First-principles data

crystal  system  functional  remark  electric quadrupole coupling constant C_Q of the ²H nucleus [MHz]  η_Q
amorphous InGaZnO4  H atom (neighbours Zn at 1.67 Å (which has 3 O), Ga at 2.07 Å (5 O), In at 2.26 Å (4 O); nearest O at 2.46 and 2.69 Å) at an O vacancy holding one H (charge -1; as H on metal; the missing O was bonded to 2 In, 1 Ga and 1 Zn; nearest metals Zn at 1.6 Å, Ga at 2.2 Å, In at 2.4 Å, Ga at 3.1 Å and In at 3.3 Å)  DFT-r2SCAN  such values missed their lab check, which had only other elements; a learned potential made the glass; metals trap two of the electrons, and in HSE06 such forms are almost never as stable as charge +1  0.051  0.45